| formula | space group | case | functional | remark | result | measured |
|---|---|---|---|---|---|---|
| MoRh$_6$Ga intermetallic | P4/mmm, #123 | - | GGA-PBEsol | - | volume 14 Å³ per atom | - |
| zinc-blende indium monoantimonide | F$\bar{4}$3m, #216 | $\mathrm{Ge_{In}}$ center, 1 of 16 replaced | r²SCAN | doubtful | substitution energy 1.1 eV | - |
| iron digermanide | - | thin (100)-oriented layer, with a thickness of about 9 Å | HISS | - | density of states within about 0.2 eV of the Fermi level 0.317 states/eV per atom; spin polarisation near the Fermi level 7.77 %; largest spin moment on one atom 2.703 μB | - |
| yttrium aluminum telluride Y$_6$AlTe$_2$ | P$\bar{6}$2m, #189 | - | GGA-PBEsol | - | lowest optical phonon at the zone centre (negative if imaginary) 62.10 cm⁻¹ | - |
| BiHfSr₂O₆ | #14 | - | GGA-PBEsol | doubtful: a missing or small moment may come from starting with too little spin, or none | density of states within about 0.4 eV of the Fermi level 0.215 states/eV per atom | - |
| magnesium hafnium nitride MgHfN$_2$ | R$\bar{3}$m, #166 | $\mathrm{Si_{N}}$ center, 1 of 14 replaced | HSE06 | doubtful: a hybrid seldom loses a moment, so this one has probably kept a false state from its start | theoretical widest gap near the Fermi level 0.840 eV; theoretical gap between filled and empty levels 0.000 eV; net spin moment of the cell 0.000 μB; largest spin moment on one atom 0.000 μB | - |
| barium magnesium silicide BaMg$_2$Si$_2$ | I4/mmm, #139 | (100) surface plane, 9.2 Å thin film | HSEsol | doubtful: it includes the strain energy of another functional's geometry | surface energy 1.0 J/m² | - |
| indium gallium aluminum nitride In$_2$Ga$_2$AlN$_5$ | Cm, #8 | $\mathrm{O_{i}}^{0}$ center, pure-element reservoirs, 30-atom supercell | WC | doubtful: it includes the strain energy of another functional's geometry | formation energy 0.7 eV | - |
| TaRu$_3$ intermetallic | Pm$\bar{3}$m, #221 | - | GGA-PBEsol | - | volume 14 Å³ per atom | - |
| Ta$_2$Ru intermetallic | I4/mmm, #139 | (001) surface plane, 19.3 Å thin film | r²SCAN | - | mean distance to the nearest neighbour 2.721 Å; distance between the film's outermost nuclei 17.58 Å; shortest distance between two atoms 2.660 Å | - |
| InSbO$_3$ | R3m, #160 | - | GGA-PBEsol | - | elastic Debye temperature 270.4 K | - |
| Mo$_3$S$_3$Se$_2$Te | P1, #1 | $\mathrm{O_{i}}^{0}$ center, cell size N$_{atoms}$ = 36 | GGA-PBEsol | - | theoretical widest gap near the Fermi level 0.826 eV; theoretical gap between filled and empty levels 0.826 eV | - |
| Nb$_2$W intermetallic | - | thin (001)-oriented layer, with a thickness of about 10 Å | LDA | - | work function 4.1 eV | - |
| MgZr3Rh4 | R-3m | (11-20) surface, 4.6 Å film | HSE03 | - | density of states within about 0.2 eV of the Fermi level 0.621 states/eV per atom | - |
| YTeBr | Pmmn | - | rVV10 | - | formation energy -1.7 eV per atom | - |
| Hf5ScRu4Ga2 | I4/mmm | - | r2SCAN+SOC | - | formation energy -0.7 eV per atom | - |
| Y$_4$PdZn$_2$Al intermetallic | - | thin (10$\bar{1}$0)-oriented layer, around 7 Å thick, {211} surface in the parent cubic setting, substitutional Ga on the outermost Al sites | HSE06 | - | work function 3.2 eV | - |
| Y$_4$SnPTe$_2$ | P2/m, #10 | $\mathrm{S_{Te}}$ center (site 1 of 2), 1 of 8 replaced | rMS-RPBEl | - | substitution energy -0.3 eV | - |
| ordered Sn$_{0.5}$Si$_{0.5}$O$_2$ | Cmmm, #65 | $\mathrm{F_{i}}^{0}$ center, cell size N$_{atoms}$ = 24 | DD-r2SCANH | - | theoretical widest gap near the Fermi level 4.954 eV; theoretical gap between filled and empty levels 4.954 eV; net spin moment of the cell 1 μB; largest spin moment on one atom 0.733 μB | - |
| gamma-tellurium(IV) oxide | - | $\mathrm{P_{O}}$ center (next to 1 Te), 1 of 16 replaced | GGA-PBEsol | doubtful | theoretical widest gap near the Fermi level 1.182 eV | undoped TeO2 (amorphous): optical gap 3.37 eV |
| barium aluminum gallium selenide BaAlGaSe$_4$ | Ama2, #40 | - | TASK | - | hole mass (harmonic mean over directions) 0.828 m_e | - |
| Rh$_2$CoAl intermetallic | Fm$\bar{3}$m, #225 | (110) surface plane, 4.2 Å thin film | rMS-RPBEl | - | density of states within about 0.2 eV of the Fermi level 0.768 states/eV per atom; spin polarisation near the Fermi level -49.18 %; largest spin moment on one atom 2.167 μB | - |
| hafnium cobalt phosphide HfCoP | Pnma, #62 | $\mathrm{Hf_{Co}}^{0}$ center, cell size N$_{atoms}$ = 24 | SOGGA | doubtful: the moment doesn't fit the electron count, so bands are partly filled on this k-mesh | net spin moment of the cell 0.582 μB; largest spin moment on one atom 0.131 μB | - |
| SnSi$_2$Ge$_3$ | P2$_1$, #4 | $\mathrm{Nb_{Sn}}$ center, 1 of 4 replaced | GGA-PBEsol | doubtful | substitution energy 2.6 eV | - |
| Mg$_2$Zr$_6$Co$_5$Ru$_3$ intermetallic | Pm, #6 | - | GGA-PBEsol | - | volume 15 Å³ per atom | - |
| sodium gallium iodide Na$_2$GaI$_3$ | Immm, #71 | $\mathrm{Br_{I}}$ center (site 2 of 2), 1 of 27 replaced | LDA | doubtful: it includes the strain energy of another functional's geometry | substitution energy -0.4 eV | - |
| cesium chromium fluoride Cs$_2$CrF$_6$ | Fm$\bar{3}$m, #225 | (110) surface plane, 9.4 Å thin film | r²SCAN | doubtful: the reference from which the result counts may be unsound | surface energy 0.1 J/m² | - |
| barium niobium oxide Ba$_3$Nb$_4$O$_{12}$ | Im$\bar{3}$m, #229 | $\mathrm{Vac_{Ba}}^{0}$ center, cell size N$_{atoms}$ = 38 | r²SCAN | doubtful: the k-mesh, or the interpolation on it, may be too coarse | density of states within about 0.4 eV of the Fermi level 0.156 states/eV per atom | - |
| Pb$_7$S$_4$Se$_3$ | C2/m, #12 | $\mathrm{Se_{Pb}}^{0}$ center (site 4 of 4), pure-element reservoirs, 42-atom supercell | r²SCAN | - | formation energy 2.5 eV | - |
| (100) Tl$_2$HgGeTe$_4$ surface | I$\bar{4}$2m, #121 | 4.2 Å thin film | HSE06 | - | electron affinity 4.2 eV | - |
| In$_3$Ag$_5$ intermetallic | Amm2, #38 | - | PET-OMat-S (machine-learned potential) | - | volume 20 Å³ per atom | - |
| In$_4$GaP$_2$As$_3$ | P1, #1 | $\mathrm{N_{P}}$ center (next to 1 Ga and 3 In), 1 of 6 replaced | HSE06 | - | theoretical widest gap near the Fermi level 0.349 eV; theoretical gap between filled and empty levels 0.349 eV | - |